Computed values

Calculations on the reaction C3H9Si* + NH3 → C3H11NSi + H* at a full inhibitor layer of (dimethylamino)trimethylsilane (bound by SiMe3(NMe2) + H* → SiC3H9* + C2H7N; 0.7 per nm²) on methyl-functionalized amorphous SiO2 (model of SiOCH) with 2.8 Si-CH3/nm² and 1.4 OH/nm² (1.45 nm² periodic slab model) with optB88-vdW//r²SCAN+rVV10 (remark: r2SCAN+rVV10 missed its lab check on layers' densities and losses; one patch of a glass that a learned potential made; the slab may have a lower form) yield a reaction barrier from the adsorbed state of 1.39 eV, a transition-state energy referenced to the reactants at infinite separation of 0.95 eV, a reaction energy from the separated reactants to the adsorbed products of 0.12 eV, an overall energy change of reaction from isolated reactants to isolated products of 1.12 eV and a reaction energy for desorption of the gaseous product of 1.00 eV.
With HSE06-D3(BJ)//r²SCAN+rVV10, we obtain for the etch step (*Ge)2(*GeCl)SiCl → the surface without it + SiCl2(g) (SiCl2 leaving, with its neighbour's Cl; Ge in place of three of the site's Si neighbours) on Si(100)-(2×1):Cl with one Cl on each dimer atom (in-plane supercell area: 1.18 nm2) (remark: r2SCAN+rVV10 missed its lab check on barriers; for the first to leave a perfect terrace) a forward activation energy of 3.86 eV, an energy barrier of the back reaction from the adsorbed products of 0.11 eV and an effective barrier including desorption, defined as the largest rise from any state to a later state of 4.53 eV.